Computed values

PBE+SOC predicts that the (11-20) facet of WC-type niobium nitride (space group P-6m2, no. 187) (4.4 Å film) has a density of states within about 0.2 eV of the Fermi energy of 0.776 states/eV per atom.
PBE predicts that the (100) facet of hafnium titanium nitride HfTiN2 (space group P4/nmm, no. 129) (9.4 Å film) has a density of states within about 0.2 eV of the Fermi energy of 0.369 states/eV per atom.
PBE+D3(BJ) gives a nanosheet of bismuth selenide Bi3Se4 (space group R-3m, no. 166) (1 layer) a density of states within about 0.2 eV of the Fermi energy of 0.334 states/eV per atom.
LDA predicts that the (001) facet of InGaBi2 intermetallic (space group P-4m2, no. 115) (4.7 Å film) (remark: doubtful: the k-mesh, or the interpolation on it, may be too coarse) has a density of states within about 0.2 eV of the Fermi energy of 0.217 states/eV per atom.
PBEsol predicts that the (10-11) surface of PdIr (space group R-3m) (7.1 Å film) has a density of states within about 0.2 eV of the Fermi energy of 1.361 states/eV per atom.
r²SCAN+rVV10 gives LiTiO2 (space group I41/amd) a density of states within about 0.2 eV of the Fermi energy of 0.291 states/eV per atom.
r²SCAN gives the (001) facet of orthorhombic platinum silicide (space group Pnma, no. 62) (9.0 Å film) a density of states within about 0.2 eV of the Fermi energy of 0.376 states/eV per atom.
LDA gives TiTaRe2 intermetallic (space group Fm-3m, no. 225) a density of states within about 0.2 eV of the Fermi energy of 0.547 states/eV per atom and an avg. Fermi velocity vF of 6.174 10⁵ m/s.
PBE gives the (11-20) facet of WC-type molybdenum phosphide (4.9 Å film) (remark: doubtful) a density of states within about 0.2 eV of the Fermi energy of 0.399 states/eV per atom.
PBE predicts that the (10-10) facet of scandium hafnium silicide ScHfSi (space group P63/mmc, no. 194) (16.1 Å film) has a density of states within about 0.2 eV of the Fermi energy of 0.989 states/eV per atom.
PBEsol predicts that the (100) facet of iron bismuth iodide FeBiI (space group Pmn21, no. 31) (5.6 Å film) (remark: doubtful) has a density of states within about 0.2 eV of the Fermi energy of 0.782 states/eV per atom and a spin polarization ratio near the Fermi energy of -21.10 %.
PBEsol predicts that the (100) facet of SnSi2CGe2 (space group Imm2, no. 44) (5.6 Å film) has a density of states within about 0.2 eV of the Fermi energy of 0.299 states/eV per atom.
PBEsol predicts that the (100) facet of tungsten molybdenum nitride WMoN2 (space group Pnnm, no. 58) (4.9 Å film) has a density of states within about 0.2 eV of the Fermi energy of 0.445 states/eV per atom.
PBE predicts that the (100) surface of WMo (space group Cmmm) (4.7 Å film) has a density of states within about 0.2 eV of the Fermi energy of 1.975 states/eV per atom.
PBE+D3(BJ) predicts that a nanosheet of ZrTiSe3Te (space group Pm, no. 6) (2 layers) (remark: doubtful) has a density of states within about 0.2 eV of the Fermi energy of 0.252 states/eV per atom.
PBEsol gives BaPb intermetallic (space group Cmcm, no. 63) a density of states within about 0.2 eV of the Fermi energy of 0.430 states/eV per atom.